compound; system; method; calculated widest DOS gap near the Fermi level E_F [eV]; calculated E_LUMO − E_HOMO [eV]
wurtz-stannite Cu2MgSiSe4; Ge on the Si site, 1/4 substitution; vdW-DF3-opt1; 0.560; 0.560